Simulation summary

## rutile SnO2 (P42/mnm), Y on Sn's site, charge 0, spin 1/2, about Cs symmetry, nucleus: Sn with 6 O at 2.06 to 2.08 Å, 3.63 Å from the atom with the most spin
r2SCAN on HSE06 geometries results
spin density integrated over the atom's Voronoi cell: -0.001 electrons

## amorphous InZnO_x (In/Zn = 1/2), O atom (bonded to 3 In and 1 Zn; 3.86 Å from the defect) at interstitial H (charge -1; as a hydroxyl; nearest metals In at 2.4 Å, Zn at 2.5 Å, Zn at 2.5 Å, In at 2.6 Å and Zn at 3.4 Å)
LAK on r2SCAN geometries results
remark: such values missed their lab check; a learned potential made the glass; it may ionize in a larger cell; metals trap two of the electrons, and in HSE06 such forms are almost never as stable as charge +1
¹⁷O C_Q: -1.23 MHz